Computed values

HSE03 run on InBAl2N4 in P3m1 finished: computed band gap = 2.02 eV
PBEsol run on scheelite-type gadolinium arsenate, using the GdTaO4 cell parameters finished: largest spin moment on one atom = 6.897 μB
AK13 run on K5AgO2Se in P4/mmm finished: mean electronic relative permittivity = 2.640, long-wavelength refractive index (mean over directions) = 1.625
PBEsol run on Zr2Ir2Cu in C2/c, using the Zr2Co2Cu cell parameters finished: density of states within about 0.2 eV of the Fermi level = 0.778 states/eV per atom